{"formula": "neodymium metaborate", "sg": "C2/c, no. 15", "case": "La_{Nd} defect, 1 of 4 replaced", "xc": "PBEsol", "total spin magnetic moment of the cell [Bohr magnetons]": 9, "maximum spin magnetic moment on a single atom [Bohr magnetons]": 2.895}
{"formula": "alpha-cesium antimony chloride", "sg": "P-3m1, no. 164", "case": "Cd_{Sb} defect, x_Cd = 25%", "xc": "SCAN", "remark": "doubtful", "total spin magnetic moment of the cell [Bohr magnetons]": 0.231, "maximum spin magnetic moment on a single atom [Bohr magnetons]": 0.031}
{"formula": "hafnium trisulfide", "sg": "P21/m, no. 11", "case": "Bi_{S} defect (site 3 of 3), 1 of 24 replaced", "xc": "r2SCAN+D3(BJ)", "total spin magnetic moment of the cell [Bohr magnetons]": 1, "maximum spin magnetic moment on a single atom [Bohr magnetons]": 0.287}
{"formula": "SnGeSi2O8", "sg": "P2", "case": "neutral Si vacancy (site 1 of 2), 24-atom cell", "xc": "PBEsol", "total spin magnetic moment of the cell [Bohr magnetons]": 4, "maximum spin magnetic moment on a single atom [Bohr magnetons]": 0.477}
{"formula": "Fe25 Ir2", "sg": "Immm, no. 71", "case": "close dopant pair", "xc": "HISS", "remark": "doubtful", "total spin magnetic moment of the cell [Bohr magnetons]": 75.34}
{"formula": "silver selenite", "sg": "P21/c, no. 14", "case": "Sb_{Se} defect, 1 of 8 replaced", "xc": "PBEsol", "remark": "doubtful: it relaxed to a cell whose proportions differ from the given one's by over 8%", "total spin magnetic moment of the cell [Bohr magnetons]": 1, "maximum spin magnetic moment on a single atom [Bohr magnetons]": 0.289}
{"formula": "orthorhombic copper germanate", "case": "Ni_{Cu} defect, 1 of 6 replaced", "xc": "r2SCAN+rVV10", "remark": "not the ground state", "total spin magnetic moment of the cell [Bohr magnetons]": 7, "maximum spin magnetic moment on a single atom [Bohr magnetons]": 1.695}
{"formula": "Al3 As1 P2", "sg": "P-4m2, no. 115", "case": "Pb_{Al} defect (site 4 of 4), 1 of 24 replaced", "xc": "HSE06", "remark": "doubtful", "total spin magnetic moment of the cell [Bohr magnetons]": 0.500, "maximum spin magnetic moment on a single atom [Bohr magnetons]": 0.065}
{"formula": "orthorhombic perovskite ytterbium chromite", "case": "N_{O} defect (5-fold site), 1 of 24 replaced", "xc": "r²SCAN", "remark": "4f levels left out; 4f moments left out", "total spin magnetic moment of the cell [Bohr magnetons]": 23, "maximum spin magnetic moment on a single atom [Bohr magnetons]": 2.815}
{"formula": "I3 Li2 Tl1", "sg": "P-4m2, no. 115", "case": "neutral Va_{Tl} defect, supercell of 48 atoms", "xc": "r2SCAN+rVV10", "total spin magnetic moment of the cell [Bohr magnetons]": 1, "maximum spin magnetic moment on a single atom [Bohr magnetons]": 0.052}
{"formula": "K2NiF4-type strontium orthotitanate", "case": "Lu_{Sr} defect, 1 of 10 replaced", "xc": "r2SCAN+D3(BJ)", "remark": "doubtful", "total spin magnetic moment of the cell [Bohr magnetons]": 0.111, "maximum spin magnetic moment on a single atom [Bohr magnetons]": 0.017}
{"formula": "Mg2 Nb1 O6 Sc1", "sg": "R3, no. 146", "case": "P_{O} defect (site 1 of 2), 1 of 24 replaced", "xc": "MS0", "total spin magnetic moment of the cell [Bohr magnetons]": 1, "maximum spin magnetic moment on a single atom [Bohr magnetons]": 0.337}